We ran CCSD(T)//ωB97X-D3(BJ) on the gas-phase dissociation GaH2(NEtMe) → GaH(NEtMe) + H (remark: not checked against measurements) and found that its bond dissociation energy at 0 K is 3.51 eV. We ran r2SCAN-D4//ωB97X-D3(BJ) on the gas-phase dissociation HfCl4(py) → HfCl3(py) + Cl (py: pyridine) (remark: not checked against measurements) and found that its bond dissociation energy at 0 K is 4.51 eV. We ran ωB97M-V//ωB97X-D3(BJ) on F atom loss from gaseous GeF4(OH2) to form GeF3(OH2) (remark: not checked against measurements) and found that its bond dissociation energy at 0 K is 5.14 eV. We ran CCSD(T)//ωB97X-D3(BJ) on O atom loss from gaseous MoO2FCl to form MoOFCl (remark: not checked against measurements; some of this molecule's thresholds have a large triples correction) and found that its bond dissociation energy at 0 K is 6.28 eV. We ran r2SCAN-D4//ωB97X-D3(BJ) on the gas-phase dissociation (CH2SiH2)3 → C3H11Si3 (SMILES [CH]1[SiH2]C[SiH2]C[SiH2]1) + H (parent molecule: 1,3,5-trisilacyclohexane) (remark: not checked against measurements) and found that its bond dissociation energy at 0 K is 3.98 eV. When the gas-phase dissociation 1-C6H12 → CH2CHCH2CH2 + C2H5 (parent molecule: 1-hexene) is calculated with CCSD(T)//ωB97X-D3(BJ) (remark: not checked against measurements), the bond dissociation energy at 0 K is 3.75 eV. We ran CCSD(T)//ωB97X-D3(BJ) on the gas-phase dissociation SiOF(OH) → SiOF + OH (remark: not checked against measurements) and found that its bond dissociation energy at 0 K is 5.37 eV. We ran CCSD(T)//ωB97X-D3(BJ) on the gas-phase dissociation SiH(NMe2)2 → SiH(NMe2) + NMe2 (remark: not checked against measurements) and found that its bond dissociation energy at 0 K is 2.19 eV.